First-principles data

| formula | space group | system | functional | remark | refractive index | birefringence | measured |
|---|---|---|---|---|---|---|---|
| rhombohedral PrAlO<sub>3</sub> | - | - | r²SCANh | of the electrons alone, at long wavelengths | 2.03 | 0.0203 | - |
| CaV2O6 | C2/m | - | r²SCANh | of the electrons alone, at long wavelengths | 1.88 | 0.199 | - |
| monoclinic SrGa<sub>2</sub>O<sub>4</sub> | #14 | on the r2SCAN+rVV10 structure | r²SCAN | of the electrons alone, at long wavelengths | 1.79 | 0.0387 | - |
| thenardite (Na<sub>2</sub>SO<sub>4</sub>) | - | - | r²SCAN | of the electrons alone, at long wavelengths | 1.48 | 0.0147 | refractive index = 1.484 (orthorhombic), size of the birefringence = 0.015 (thenardite, single crystal, at 589 nm) |